First-principles data

When [Ni(C$_3$H$_4$N$_2$)$_3$(H$_2$O)$_3$]²⁺ in aqueous solution (octahedral, triplet, ligand bound by 3 ring N, protonated at ring N ×3; ligand, in any protonation state: imidazole) is calculated with B3LYP-D4/C-PCM with 12 explicit outer waters, the mean nickel–ring nitrogen bond length is 2.078 angstrom, the average nickel–water bond length is 2.148 angstrom, the number of hydrogen bonds donated to outer-sphere water molecules is 6 and the n$_{HB}$ accepted from outer-shell waters is 1.